Computed values

1. zinc-blende GeSi, Hf_Ge defect, ordered cell, q = 0, Hf relaxed off-site, n_def = 1e20 cm⁻³: PBEsol (partly with r2SCAN force constants) + T-matrix and Boltzmann transport (remark: the same calculation in r2SCAN missed its lab check; from a small supercell, whose images affect the defect strongly; the real, disordered material conducts heat much less well) mean inverse phonon lifetime at 0.5 THz from the defect mass difference alone 0.027 ns⁻¹, mean inverse phonon lifetime at 1 THz from the defect mass difference alone 0.60 ns⁻¹, mean inverse phonon lifetime at 1.5 THz from the defect mass difference alone 6.5 ns⁻¹, mean inverse phonon lifetime at 2 THz from the defect mass difference alone 100 ns⁻¹, mean inverse phonon lifetime at 3 THz from the defect mass difference alone 31 ns⁻¹, mean inverse phonon lifetime at 4 THz from the defect mass difference alone 31 ns⁻¹
2. reaction Al(CH3)2* + CuI* → Al(CH3)2I* + Cu* on Cu(111): harmonic transition-state theory on r2SCAN+rVV10//rev-vdW-DF2 (remark: the same calculation in rev-vdW-DF2 missed its lab check on barriers; the saddle is only one stage's, and another may be higher; DFT didn't follow the whole path) log10 k_fwd (s⁻¹ per site, unit coverages) at 200 °C 10.3, log10 k_fwd (s⁻¹ per site, unit coverages) at 300 °C 10.5, log10 k_fwd (s⁻¹ per site, unit coverages) at 400 °C 10.5, log10 kb (s⁻¹ per site, unit coverages) at 300 °C 11.2
3. Li and Ga co-doped wurtzite ZnO (4.17% and 4.17% of cation sites, respectively), no applied stress, one quasirandom Zn44Li2Ga2O48 supercell, lowest-energy route found for polarity inversion of 48 f.u., path unconstrained: PBEsol (remark: not checked against measurements) polarization switching barrier 55.4 meV per formula unit
4. tantalum (P42/mnm, No. 136), interstitial Si diffusion: r2SCAN (remark: not checked against measurements) E_sol of Si at the highest saddle point (μ_Si = E_bulk) 2.36 eV